{"formula": "Al3CO2", "sg": "R-3m, #166", "xc": "r2SCAN+rVV10", "remark": "the magnetic order is undecided", "largest atom-resolved magnetic moment [Bohr magnetons]": 0.04, "magnetic polarization J [T]": 0.11, "absolute DOS spin polarization at E_F [%]": 25}
{"formula": "γ-Ge3N4", "sg": "Fd-3m, #227", "xc": "r²SCAN", "V/N [Å^3/atom]": 10}
{"formula": "AlFO2Sr", "sg": "P1, #1", "xc": "r²SCAN", "net magnetic moment μ [μB/atom]": 0.0}
{"formula": "AlBO3", "sg": "C2/c, #15", "xc": "r²SCAN", "shear modulus [GPa]": 178, "elastic modulus [GPa]": 432}
{"formula": "ScAl4Bi4", "sg": "P2/m", "xc": "r2SCAN+rVV10", "heat of formation [eV per atom]": -0.1}
{"formula": "CaH6Pt", "sg": "F-43m, #216", "xc": "r²SCAN", "B_0 [GPa]": 34}
{"formula": "P2Ti", "sg": "Pnma, #62", "xc": "r2SCAN+rVV10", "V/N [Å^3/atom]": 14}
{"formula": "Pb2PoS", "sg": "R-3m, #166", "xc": "r2SCAN+rVV10", "energy relative to competing phases [meV per atom]": 75}
{"formula": "Ga2Mg", "sg": "Immm, #71", "case": "NSP calculation", "xc": "r²SCAN", "calculated VBM–CBM gap [eV]": 0.0}
{"formula": "CdMgO3Zn", "sg": "P61, #169", "xc": "r²SCAN", "net magnetic moment μ [μB/atom]": 0.0}
{"formula": "CuPSn", "sg": "R3m, #160", "xc": "HSE06+D3", "volumetric mass density [g/cm^3]": 6.59}
{"formula": "Mo2SiTi", "sg": "P42/mmc, #131", "case": "(211) face", "xc": "r²SCAN", "specific surface energy [J m-2]": 2.6}